Simulation summary

transition-state theory on rev-vdW-DF2//r2SCAN+rVV10 predicts that the reaction Mo(PhEt)2 → C16H19Mo* + H* (by C-H scission; Mo(PhEt)2 = bis(ethylbenzene)molybdenum) at a full inhibitor layer of acetic acid (bound by AcOH → C2H3O* + O* + ½ H2; 3.9 per nm²), less one molecule per cell, on bare Mo(110) (1.54 nm² cell, gas at 10 Pa) (remark: not checked against measurements; an unconfirmed saddle; assumes that the H is carried off; the adsorbed precursor is ionized, so this holds only at about one per cell; the inhibitors move aside, over an unknown barrier; with estimated vibrations) has a log10 of net reaction events per site per second at 150 °C, disregarding competing reactions of 4.2, a log10 of net reaction events per site per second at 250 °C, disregarding competing reactions of 4.1 and a log10 of net reaction events per site per second at 350 °C, disregarding competing reactions of 4.1.

DFT (LDA) gives GaN (wurtzite), Gd content 8.33% of cation sites ((0001) epitaxial film, biaxial strain of -2%, alloy modelled by one Ga44Gd4N48 SQS, spatially uniform P reversal passing through hexagonal BN-like layers) (remark: the same calculation in r2SCAN+rVV10 missed its lab check; real films switch at far lower fields) an ideal coercive field from the steepest point of the switching energy profile, forward of 52.5 MV/cm and an intrinsic coercive field for backward switching, from the steepest slope of the energy path of 53.7 MV/cm.

a collision-limit estimate on r2SCAN-D4//PBE0-D3(BJ) predicts that the gas-phase reaction Mo(nPr)F5 → MoF5 + nPr (remark: not checked against measurements) has an upper-bound log10 k(p→∞) at 200 °C, with k in s⁻¹ of 7.0, an upper-bound log10 k(p→∞) at 300 °C, with k in s⁻¹ of 9.3 and an upper-bound log10 k(p→∞) at 400 °C, with k in s⁻¹ of 11.0.

r2SCAN+rVV10//rev-vdW-DF2 gives AlH(CH3)2I(ads) on Al3Sc(111) with Al/Sc termination (remark: the same calculation in rev-vdW-DF2 missed its lab check; some starts fell apart, so it may be short-lived) a formation energy taking Al(s), CH4(g), HI(g) and H2(g) as the reference states of -1.49 eV.

r2SCAN+rVV10 predicts that Zr(NMe2)4 adsorbed on fluorinated β-Ga2O3(010), with 2.9 terminal F and 8.7 bridging F per nm² (adsorbed without dissociation, 0.73/nm²) (remark: not checked against measurements; the surface is metastable, as it has a lower form; a bond of the surface opens) has an E_ad (negative values indicate attraction to the surface) of -4.13 eV.

a collision-limit estimate on ωB97M-V//PBE0-D3(BJ) with Lindemann falloff gives the gas-phase reaction WBr3 → WBr2 + Br (remark: not checked against measurements; a ground state's spin is unsure) a log₁₀ k_ub (s⁻¹), upper bound at T = 300 °C and p(N2) = 100 Pa of -18.6.

rev-vdW-DF2 predicts that the elementary step cyclo[C(CH2CH3)(SiCl3)CHCHCHCH]* → cyclo[C(CH2CH3)(SiCl2)CHCHCHCH]* + Cl* on the Ni/Si-terminated NiSi(111) surface has a TS Si···Cl distance (bond cleavage) of 2.41 angstrom, a rigid-slab imaginary frequency at the first-order saddle point, given as a positive number of 95 cm⁻¹, a net Bader charge on the adsorbate in the activated complex of -1.51 e and a zero-point energy correction to the forward activation energy of -0.03 eV.

CCSD(T)//ωB97X-D3(BJ) predicts that gaseous InH3(NHMe2) (name: (dimethylamine)trihydridoindium) (remark: not checked against measurements; the ion is at best metastable; a dipole-bound anion wouldn't show in this basis) has an adiabatic electron affinity EA_ad (anion fragments into a weakly bound complex) of -0.10 eV.

DFT (r2SCAN) gives Mn at the Σ5 (001) twist GB in fcc Ir (one solute per 0.74 nm² of boundary area) (remark: this method missed its lab check) an energy change on moving the solute from a substitutional site in bulk Ir to the most stable segregation site of -0.21 eV.

PBEsol ΔSCF on r2SCAN+rVV10 geometries gives a surface Hf atom (bonded to 3 O and 3 F, and to Cl of the adsorbate; 2.2 Å below the adsorbate-free surface's top heavy atom) beside intact adsorbed SiMe3Cl on fluorinated monoclinic HfO2(-111), with 18.3 F per nm² (coverage 0.76 per nm²) (remark: its lab check passed, but had no case like this; the surface is metastable, as it has a lower form; a bond of the surface opens; less sure for a transition metal in a compound) a Hf 4f7/2 core-level shift with respect to the substrate line of 0.80 eV.

PBEsol ΔSCF on r2SCAN geometries predicts that the Al–F complex (Al_{Zn}–F_{i}) in InGaZnO4 in No. 10 (Ga and Zn ordered in rows, charge 0, atom: Al with 5 O at 1.79 to 2.15 Å and 1 F at 1.83 Å, part of the defect) (remark: such values missed their lab check, which had only other elements) has a ΔE_B(Al 2p) relative to Al_Ga (q = 0) of -0.15 eV.

transition-state theory on r2SCAN+rVV10 predicts that the reaction RuCpEt(CO)2 → Ru(C5H5)Et(CO)* + CO* (RuCpEt(CO)2 = dicarbonyl(cyclopentadienyl)(ethyl)ruthenium) at a full inhibitor layer of acetic acid (bound by AcOH → C2H3O2* + ½ H2; 7.6 per nm²) on bare ruthenium(0001) (1.57 nm² supercell, gas pressure 10 Pa) (remark: not checked against measurements; a surface atom is drawn up, over an unknown barrier; from a constrained structure, not a true saddle; the top may be a constrained point on the way into the layer; with estimated vibrations) has a log10(A / s⁻¹) for the reaction from the adsorbed state at 250 °C of 11.0 and a lg(k/s⁻¹) for the reaction starting from the adsorbed state, 250 °C of -38.7.

HSE06 on r2SCAN geometries predicts that an O atom (neighbours Ga at 1.83 Å (which has 4 O), Ga at 1.84 Å (3 O), Zn at 1.95 Å (4 O); 2.42 Å from the defect) at an O vacancy (charge +1; the missing O was bonded to 2 In and 1 Ga; nearest metals Ga at 1.8 Å, In at 2.5 Å, In at 2.5 Å, Zn at 2.9 Å and Ga at 3.0 Å) in amorphous InGaZnO_x (In/Ga/Zn molar ratio 2/3/1) (remark: not checked against measurements; a learned potential made the glass; it may ionize in a larger cell; this form is never the stable one in HSE06) has an A_iso(¹⁷O) of -109 MHz, a smallest-magnitude ¹⁷O A-tensor principal component of -100 MHz, a ¹⁷O hyperfine tensor eigenvalue of second-largest magnitude of -100 MHz and a largest-magnitude principal value of the ¹⁷O hyperfine tensor of -128 MHz.

HSE06-D3(BJ)//r2SCAN+rVV10 with a ωB97M-V cluster correction gives the etch step (*Ge)SiF3 → *GeF + SiF2(g) (SiF2 leaving; once the site has reacted with 2 F2) on Si0.5Ge0.5(100)(2×1) with one F per dimer atom (Si site with initial d(Si–F) = 1.56, 1.59, 1.59 Å and d(Si–Ge) = 2.36 Å, 1.22 nm² supercell) (remark: r2SCAN+rVV10 missed its lab check on desorption; one random arrangement of the alloy; other bonds change too) an E_rxn to the isolated products of 3.12 eV.

ωB97X-D3(BJ) gives gaseous Ta(SiH3)F4⁻ (doublet, anion of: tetrafluoro(silyl)tantalum) an internuclear separation R(Ta–Si) of 2.580 angstrom, a smallest tantalum–fluorine internuclear separation (central atom to ligand) of 1.905 angstrom, a longest center-to-ligand Ta–F distance of 1.989 angstrom, a F-Ta-F bond angle (min.) of 88 deg, a widest F–Ta–F angle of 166 deg and a F-Ta-Si bond angle (min.) of 97 deg.

hybrid DFT (HSE06) gives La5Ru2 in No. 15 (structure optimized with r2SCAN, axes chosen so that a > c > b) a resistivity-mean free path product ρλ in the constant-λ approximation (from the orientationally averaged conductivity) of 30.4 ×10⁻¹⁶ Ω m².

r2SCAN+rVV10//rev-vdW-DF2 predicts that the dissociation of CH3CHCH2* into CH3CCH2* and H* on N-terminated ε-TaN(10-11) (remark: not checked against measurements) has a reaction energy for separately adsorbed reactants and products of -0.63 eV.

ωB97X-D3(BJ) predicts that gaseous TiH3(SH)⁺ (doublet, rearranged, cation of: trihydrido(sulfanyl)titanium) has a zero point energy (ZPE) of 0.807 eV, a lowest harmonic vibrational frequency of 146 cm⁻¹ and a highest ν_harm of 4067 cm⁻¹.

r2SCAN-D4//ωB97X-D3(BJ) predicts that the gas-phase dissociative ionization e⁻ + SnH(vinyl) → SnH⁺ + C2H3 + 2 e⁻ (remark: not checked against measurements) has an E_th (thermochemical, 0 K) of 9.99 eV.

DFT (PBEsol) gives wurtzite ZnO with Mg on 66.7% of the cation sites ((0001) film at -1% biaxial strain, one quasi-random Mg32Zn16O48 cell, lowest unconstrained path found for polarization reversal in 48 formula units) (remark: not checked against measurements) an energy barrier to polarisation reversal, ΔE_b of 58.0 meV per formula unit.

r2SCAN+rVV10 gives the reaction [C2H3O2]* + HfCp(NMe2)3 → NMe2* + [C2H3O2]Hf(C5H5)(NMe2)2 (HfCp(NMe2)3 = (cyclopentadienyl)tris(dimethylamido)hafnium) at a full inhibitor layer of acetic acid (bound by AcOH + OH* → C2H3O2* + H2O; 3.4 per nm²), less one molecule per cell, on a-SiO2 (4.1 OH/nm²) (supercell area of 1.45 nm²) (remark: an unconfirmed saddle; one patch of a glass that a learned potential made; the slab has a lower form) a Bader charge on the reacting Si atom in the transition state of 3.32 e, a Bader charge on the reacting O atom in the transition state of -1.42 e, a Bader charge on the reacting Hf atom in the transition state of 2.36 e and a Bader charge on the reacting N atom in the transition state of -1.22 e.

optB88-vdW//r2SCAN+rVV10 gives the reaction Ru(tmm)(CO)3 → Ru(tmm)(CO)2* + CO* (Ru(tmm)(CO)3 = tricarbonyl(trimethylenemethane)ruthenium) at a full inhibitor layer of ethanol (bound by EtOH → C2H5O* + ½ H2; 6.7 per nm²), less one molecule per cell, on bare (100) face of TiN (supercell area of 1.78 nm²) (remark: not checked against measurements) a transition-state level, with the zero of energy at the separated reactants of 1.05 eV, an energy barrier with respect to the adsorbed state of 1.80 eV, a ΔE_TS, inhibited minus uninhibited surface, each at its best site of 1.62 eV and a reaction energy from the separated reactants to the adsorbed products of 0.87 eV.

CCSD(T)//ωB97X-D3(BJ) gives the gas-phase dissociative electron attachment e⁻ + La(NH2) → La⁻ + NH2 (remark: not checked against measurements; an atom's spin-orbit lowering may be too small) an E_th (thermochemical, 0 K) of 3.68 eV.

DFT (r2SCAN) predicts that wurtzite AlN with Mg on 25% of the cation sites and Sn on 25% of the cation sites (stress-free, one quasi-random Al24Mg12Sn12N48 cell, single domain) (remark: not checked against measurements) has an e33 of 1.53 C m⁻², an e31 of -0.60 C m⁻², an e15 of -0.37 C m⁻² and a piezoelectric modulus e31,f of a laterally clamped film of -1.11 C m⁻².